- gas-phase oxidative addition TaHCp2 + GeH4 → TaH2(GeH3)Cp2: r2SCAN-D4//ωB97X-D3(BJ) (remark: the same calculation in ωB97M-V missed its lab check on activation energies; DFT didn't confirm the whole path; strong spin-orbit coupling is left out) transition-state enthalpy at 298 K (relative to the separated reactants, triplet path, step 1 of 2) 83.3 kJ/mol
- the gas-phase ligand exchange TaH(CH3)2Cl2 + AlH3 → TaH2(CH3)Cl2 + AlH2(CH3): CCSD(T)//ωB97X-D3(BJ) (remark: not checked against measurements; its basis overbinds saddles with such heavy atoms, so the barrier is probably too low) transition-state enthalpy at 298 K (relative to the separated reactants, singlet path, step 2 of 2) -43.4 kJ/mol
- the gas-phase ligand exchange WH2F4 + AlH3 → WH3F3 + AlH2F: PW6B95-D3(BJ)//ωB97X-D3(BJ) (remark: not checked against measurements; part of the path wasn't followed, so the barrier may be higher) transition-state enthalpy at 298 K (relative to the separated reactants, singlet path) -70.6 kJ/mol
- the gas-phase ligand exchange InCl3 + BBr3 → InBrCl2 + BBr2Cl: CCSD(T)//ωB97X-D3(BJ) (remark: not checked against measurements; its basis overbinds saddles with such heavy atoms, so the barrier is probably too low) transition-state enthalpy at 298 K (relative to the separated reactants, singlet path, step 2 of 2) -39.4 kJ/mol
- bimolecular gas-phase exchange TiF4 + SnCl4 → TiClF3 + SnCl3F: PBE0-D3(BJ)//ωB97X-D3(BJ) (remark: not checked against measurements) transition-state enthalpy at 298 K (relative to the separated reactants, singlet path, step 1 of 2) 31.8 kJ/mol
- gas-phase ligand exchange Ir(acac)(cod) + BCl3 → Ir(cod)Cl + BCl2OC(CH3)(CHC(CH3)(O)), acac: acetylacetonate, cod: 1,5-cyclooctadiene: PW6B95-D3(BJ)//ωB97X-D3(BJ) (remark: not checked against measurements) transition-state enthalpy at 298 K (relative to the separated reactants, singlet path, step 1 of 2) 1.1 kJ/mol
- gas-phase ligand exchange Ni(dmap)2 + Si2H6 → NiH(dmap) + CH3N(CH3)CH2CH(CH3)OSiH2SiH3, dmap: 1-dimethylamino-2-propoxide: r2SCAN-D4//ωB97X-D3(BJ) (remark: not checked against measurements) transition-state enthalpy at 298 K (relative to the separated reactants, triplet path, step 1 of 2) 23.4 kJ/mol
- oxidative addition Ru(CH2CHCH2)2(g) + Si2H6(g) → Ru(CH2CHCH2)2(SiH3)2(g): ωB97M-V//ωB97X-D3(BJ) (remark: this method missed its lab check on activation energies) transition-state enthalpy at 298 K (relative to the separated reactants, singlet path, step 2 of 2) -131.0 kJ/mol
- the gas-phase insertion WF6 + GeH2 → W(GeH2F)F5: PW6B95-D3(BJ)//ωB97X-D3(BJ) (ωB97X-V for some structures) (remark: the same calculation in ωB97M-V missed its lab check on activation energies) transition-state enthalpy at 298 K (relative to the separated reactants, singlet path, step 2 of 2) -60.4 kJ/mol
- gas-phase ligand exchange Ir(CH2CHCHCH2)Cp + Al(CH3)3 → Ir(CH2CHCHCH2)(CH3) + Al(CH3)2Cp: ωB97M-V//ωB97X-D3(BJ) (remark: not checked against measurements) transition-state enthalpy at 298 K (relative to the separated reactants, singlet path, step 2 of 2) 85.0 kJ/mol
- bimolecular gas-phase exchange ZrCl4 + BBr3 → ZrBrCl3 + BBr2Cl: PW6B95-D3(BJ)//ωB97X-D3(BJ) (remark: not checked against measurements) transition-state enthalpy at 298 K (relative to the separated reactants, singlet path, step 2 of 2) -5.9 kJ/mol
- bimolecular gas-phase exchange HfI4 + TiCl4 → HfClI3 + TiCl3I: PBE0-D3(BJ)//ωB97X-D3(BJ) (remark: not checked against measurements; a lower saddle may exist) transition-state enthalpy at 298 K (relative to the separated reactants, singlet path, step 1 of 2) -13.1 kJ/mol